Simulation summary

| Formula | Method | Remark | Result |
|---|---|---|---|
| iridium oxide (100)/AlGaN₂(100) [wurtzite (11-20)] contact | r²SCAN+rVV10 with HSE06 band edges | this method failed a lab check: a barrier's change between two metals on one substrate | electron barrier 2.22 eV; hole barrier 2.16 eV |
| t-ZrO₂(101) on a strontium metasilicate (10-1) substrate, lattice match 3 | r²SCAN+rVV10 with HSE06 band edges | - | valence offset (film less substrate) 0.0394 eV; conduction offset (film less substrate) -0.726 eV |
| argon(100) on a chromium nitride (100) substrate | r²SCAN+rVV10 with HSE06 band edges | - | valence offset (film less substrate) -6.40 eV; conduction offset (film less substrate) 2.40 eV |
| rubidium bromide (100) on a potassium phosphide (0001) substrate | r²SCAN+rVV10 with HSE06 band edges | - | valence offset (film less substrate) -4.07 eV; conduction offset (film less substrate) 0.419 eV |